ordered Al0.2Sc0.8N (R-3m, rhombohedral), neutral oxygen interstitial defect (O_i), pure-element reservoirs, 40-atom supercell by MACE-MPA-0 (machine-learned potential) → energy of formation 0.9 eV
Ir, neutral monovacancy (VIr), pure-element reservoirs, 27-atom supercell by PET-OMAD-S (machine-learned potential) → energy of formation 2.2 eV; vs observed: Ir (Fm-3m): vacancy formation energy = 1.97 eV
orthorhombic PdSi, neutral antisite silicon on the palladium sublattice (SiPd), silicon-rich, 32 atoms/cell by DFT (PBEsol) → energy of formation 1.6 eV
Ga2Al2GeO8 (C2/m), neutral O vacancy (next to 2 Al and 1 Ge), 39-atom cell, from the pure elements by SevenNet-l3i5 (machine-learned potential) → energy of formation 5.1 eV
ordered Hf0.5Zr0.5SiO4 (I-4m2, tetragonal), neutral silicon vacancy (VSi) (site 2 of 2), pure-element reservoirs, 36-atom supercell by DFT (PBE) → energy of formation 14.6 eV
Hf3 N4 Nb1 (Pm-3m, cubic), neutral antisite hafnium on the niobium sublattice (HfNb), pure-element reservoirs, 32-atom supercell by PET-MAD-S 1.6 (machine-learned potential) → energy of formation -1.8 eV
As2 Cd1 (I4122, tetragonal), neutral hydrogen interstitial defect (H_i), arsenic-rich, 24 atoms/cell by DFT (PBEsol) → energy of formation 0.9 eV
Mg2 N2 Sr1 (P-3m1, trigonal), neutral nitrogen vacancy (VN), pure-element reservoirs, 30-atom supercell by PET-OMat-S (machine-learned potential) → energy of formation 2.9 eV
Ge1 Si1 Sn1 (P3m1, trigonal), neutral germanium vacancy (VGe) (next to 1 Ge and 3 Sn), pure-element reservoirs, 36-atom supercell by r2SCAN meta-GGA (remark: doubtful: it includes the strain energy of another functional's geometry) → energy of formation 1.8 eV
wurtzite MgO (P63mc), neutral O interstitial, 36-atom cell, Mg-rich by DFT (PBEsol) → energy of formation 6.7 eV
VNbS4 (P-6m2), neutral S vacancy (next to 3 V), 24-atom cell, from the pure elements by DFT-LDA (remark: doubtful: it includes the strain energy of another functional's geometry) → energy of formation 2.3 eV
ordered ZnS0.5Se0.5 (P-4m2, tetragonal), neutral zinc vacancy (VZn), in-plane strain: +3% biaxial, plane: (001), cell size: 32 atoms, μi = μi(pure element) by SCAN (remark: doubtful: it includes the strain energy of another functional's geometry) → energy of formation 4.1 eV
ordered Mg0.5Cd0.25Hg0.25Te (Pm, monoclinic), neutral magnesium vacancy (VMg) (site 1 of 2), pure-element reservoirs, 32-atom supercell by DFT (PBEsol) (remark: doubtful) → energy of formation 3.5 eV
NaLiNb2O6 (R3), neutral Li interstitial, 40-atom cell, from the pure elements by PW91 (remark: doubtful: it includes the strain energy of another functional's geometry) → energy of formation -0.5 eV
ordered In0.25Ga0.25Al0.5N (Pm, monoclinic), neutral antisite indium on the gallium sublattice (InGa), pure-element reservoirs, 32-atom supercell by PET-OMat-S (machine-learned potential) → energy of formation 1.6 eV
rutile MoO2, neutral molybdenum vacancy (VMo), oxygen-rich, 24 atoms/cell by DFT (PBE) (remark: doubtful) → energy of formation -4.8 eV
spinel Ge3N4, neutral germanium vacancy (VGe) (4-fold site), germanium-rich, 28 atoms/cell by r2SCAN meta-GGA → energy of formation 8.5 eV
hexagonal close-packed Re, neutral native rhenium interstitial (Re_i), pure-element reservoirs, 36-atom supercell by EAM (force field) (remark: doubtful: the cell's symmetry or starting geometry may have kept it from a lower structure) → energy of formation 14.7 eV
Ni1 P1 S3 (C2/m, monoclinic), neutral antisite nickel on the sulfur sublattice (NiS) (site 2 of 2), pure-element reservoirs, 30-atom supercell by r2SCAN+rVV10 → energy of formation 2.0 eV
Co1 Ni2 Ru1 Si8 (P4/mmm, tetragonal), neutral native cobalt interstitial (Co_i), pure-element reservoirs, 24-atom supercell by r2SCAN meta-GGA (remark: doubtful: it includes the strain energy of another functional's geometry) → energy of formation -0.2 eV
Al5 As1 Ga1 P5 (Pmm2, orthorhombic), neutral antisite aluminum on the phosphorus sublattice (AlP) (next to 2 Al and 2 Ga), pure-element reservoirs, 24-atom supercell by DFT (PBE) (remark: doubtful) → energy of formation 3.5 eV
ordered TiTa0.5Nb0.5Ru2 (P4/mmm, tetragonal), neutral antisite niobium on the ruthenium sublattice (NbRu), pure-element reservoirs, 32-atom supercell by DFT (PBE) → energy of formation -0.1 eV
Ge2 S3 Sn1 (P3m1, trigonal), neutral germanium vacancy (VGe) (site 1 of 2), pure-element reservoirs, 24-atom supercell by PET-OMAD-S (machine-learned potential) → energy of formation 0.3 eV
zinc blende ZnS (F-43m, cubic), neutral sulfur vacancy (VS), zinc-rich, 32 atoms/cell by PET-MAD-S 1.6 (machine-learned potential) → energy of formation 1.9 eV